DFT results

| Compound | Symmetry | Case | Method | Remark | Workfunction [eV] |
|---|---|---|---|---|---|
| Ge3 Zr1 | - | thin film exposing the (001) face, approximately 10 Å thick, with Hf on the outermost Zr sites | r2SCAN | - | 4.41 |
| tetragonal La4 Se5 Sr1(0 0 1) | #139 | 15.1 Å thick layer | r2SCAN | - | 2.42 |
| RuPtAl4 | R-3m | (11-20) surface, 8.3 Å film | BEEF-vdW | - | 4.67 |
| tetragonal Mg1 Pt2 Sn1 Sr1(1 0 0) | #119 | 4.3 Å thick layer | PBEsol | - | 3.25 |
| tetragonal Nb1 Ta4 W1(1 0 1) | #123 | 9.3 Å thick layer | LDA | - | 4.10 |
| monoclinic Te3 Zr1 | #11 | free-standing 2D crystal, 3 layers thick | r2SCAN+D3(BJ) | doubtful | 4.92 |
| monoclinic Ge1 Hf2 Ni1 Si1(0 1 0) | #12 | 7.7 Å thick layer | r2SCAN+rVV10 | - | 4.47 |
| monoclinic Cu1 Ni2(0 0 1) | #15 | 8.1 Å thick layer | HSEsol | doubtful: the cells may be in different spin or electronic states, so their differences needn't come from the stated change | 4.38 |
| hexagonal Ga1 Hf2 N1(101̄0) | #194 | 8.3 Å thick layer | HSE12 | - | 4.00 |
| tetragonal N4 Nb1 Ta2 Zr1(1 1 0) | #99 | 8.8 Å thick layer | r2SCAN | - | 2.60 |
| rhombohedral Cu1 K4 Rb1 Sb2(101̄0) | #166 | 8.5 Å thick layer | LDA | - | 1.63 |
| tetragonal Ca1 Ni4 Si6(0 0 1) | #121 | 8.4 Å thick layer | PBEsol | - | 4.55 |
| monoclinic Ge1 Pd5(1 1 0) | #12 | 4.4 Å thick layer | r2SCAN | - | 5.05 |
| rhombohedral Ba1 Pt3(112̄0) | #166 | 6.8 Å thick layer | PBEsol | - | 4.00 |
| cubic Ca1 Cu1 Ga1 La1(1 1 0) | #216 | 5.1 Å thick layer | PBEsol | - | 3.07 |
| monoclinic Nb1 Se4 Zr1 | #10 | free-standing 2D crystal, 2 layers thick | v2-sregTM | - | 5.20 |
| tetragonal Al1 Cu1 Pd1 Zn1(1 1 0) | #99 | 8.6 Å thick layer | HISS | - | 4.83 |
| tetragonal Ag1 Co1 Ti4(1 0 1) | #123 | 11.3 Å thick layer | r2SCAN+rVV10 | - | 3.46 |
| cubic Ni1 S1 Se1(0 0 1) | #198 | 14.2 Å thick layer | HSE06 | - | 4.84 |
| Mo1 Se4 Ti1 | - | As_Se center (next to 1 Mo and 2 Ti) in a sheet, dopant: As, 6.25% | HSEsol | - | 5.53 |
| hexagonal In3 La3 Pt2(101̄0) | #189 | 13.5 Å thick layer | HSE06 | - | 2.83 |
| orthorhombic La3 Mn2 N5(1 0 0) | #71 | 7.2 Å thick layer | HISS | not the ground state; doubtful: this k-mesh is coarse for a metal | 3.12 |
| monoclinic Ba8 Ga2 Zn1(1 1 0) | #12 | 11.0 Å thick layer | r2SCAN+D4 | - | 2.24 |
| Sc6Ru5Ag | Immm | (001) surface, 6.7 Å film | vdW-DF2 | - | 4.48 |